| Crystal | Case | Method | Remark | net charge on In from ground-state IAO population analysis [e] |
|---|---|---|---|---|
| a-Al2O3 on a-InGaZnO4 | In atom (bonded to 5 O at 2.08 to 2.26 Å; 5.6 Å from the defect's centre; 1.1 Å into the amorphous InGaZnO4 from the interface) at an O vacancy with added H (charge +3; 0.4 Å into the amorphous InGaZnO4 from the interface) in a stack | HSE | one small model of the interface; includes a wider rearrangement of the stack; an unsure alignment; atoms move off their sites; the passivant doesn't stay bonded at the defect | 1.24 |
| a-HfO2 on a-InGa3Zn2O8 | In atom (bonded to 6 O at 2.09 to 2.41 Å; 3.0 Å from the defect's centre; 2.0 Å into the amorphous InGa3Zn2O8 from the interface) at a Ga vacancy with added H (charge -2; 3.0 Å into the amorphous InGa3Zn2O8 from the interface) in a stack | HSE | one small model of the interface; includes a wider rearrangement of the stack; an unsure alignment | 1.14 |
| amorphous Al2O3 on amorphous InGaZn4O7 | In atom (bonded to 6 O at 2.12 to 2.47 Å; bonded to the added O; 0.5 Å into the amorphous InGaZn4O7 from the interface) at interstitial O (charge -2; 0.3 Å into the amorphous Al2O3 from the interface) in a stack | HSE | one small model of the interface; includes a wider rearrangement of the stack; atoms move off their sites | 1.25 |
| model 2 of the amorphous SiO2/amorphous InGaZnO4 heterostructure | In atom (bonded to 6 O at 2.11 to 2.48 Å; 3.6 Å from the defect's centre; 0.3 Å into the amorphous InGaZnO4 from the interface) at an O vacancy with added H (charge +3; 0.6 Å into the amorphous InGaZnO4 from the interface) in a stack | HSE | one small model of the interface; includes a wider rearrangement of the stack; atoms move off their sites; the passivant doesn't stay bonded at the defect | 1.24 |